{"compound": "NbPt3", "space_group": "Pmmn", "system": "Au substituting for Pt (site 2 of 2), 1 in 24", "method": "DFT (r2SCAN)", "lattice constant a [Å]": 4.613, "b [Å]": 5.559, "lattice parameter c [Å]": 4.902, "average of the 12 shortest interatomic distances from the doping site [Å]": 2.836, "relative variation of the volume per atom [%]": 0.453}
{"compound": "ordered Al0.75Ga0.25P0.25As0.75", "space_group": "Cm", "method": "DFT (r2SCAN)", "lattice constant a [Å]": 6.866, "b [Å]": 3.968, "lattice parameter c [Å]": 13.05, "density ρ [g/cm³]": 3.796, "average distance from each atom to its closest neighbor [Å]": 2.422, "mean separation ⟨d⟩ between aluminum and its 4 closest neighbors [Å]": 2.431}
{"compound": "MgLaAg", "space_group": "P-62m", "system": "Ni dopant on an Ag site (6-fold site), 1 out of 9", "method": "DFT (r2SCAN)", "lattice constant a [Å]": 7.870, "lattice parameter c [Å]": 4.338, "average of the 6 shortest interatomic distances from the doping site [Å]": 2.776, "relative variation of the volume per atom [%]": -1.512}
{"compound": "Ag3In5", "space_group": "Pmm2", "method": "DFT (PBEsol)", "lattice constant a [Å]": 3.136, "b [Å]": 4.591, "lattice parameter c [Å]": 12.35}
{"compound": "wurtzite GaN", "space_group": "P63mc", "system": "Ca substituting for Ga, 1 in 18", "method": "DFT (r2SCAN)", "lattice constant a [Å]": 3.220, "lattice parameter c [Å]": 5.235, "average of the 4 shortest interatomic distances from the doping site [Å]": 2.243, "relative variation of the volume per atom [%]": 2.790}
{"compound": "Al5N4As", "space_group": "Cm", "system": "In dopant on an Al site (next to 4 N), 1 out of 15", "method": "DFT (r2SCAN)", "lattice constant a [Å]": 5.623, "b [Å]": 16.79, "lattice parameter c [Å]": 3.240, "average of the 4 shortest interatomic distances from the doping site [Å]": 2.153, "relative variation of the volume per atom [%]": 3.200}
{"compound": "YCu4Ga6", "space_group": "P-6m2", "system": "Si dopant on a Ga site (12-fold site), x_Si = 16.7%", "method": "DFT (r2SCAN)", "lattice constant a [Å]": 6.989, "lattice parameter c [Å]": 3.923, "average of the 12 shortest interatomic distances from the doping site [Å]": 2.787, "relative variation of the volume per atom [%]": -0.858}
{"compound": "Hf2PtSe4Te2", "system": "free-standing 2D crystal", "method": "DFT (r2SCAN)", "lattice constant a [Å]": 3.833, "b [Å]": 19.36, "thickness excluding van der Waals radii [Å]": 3.440}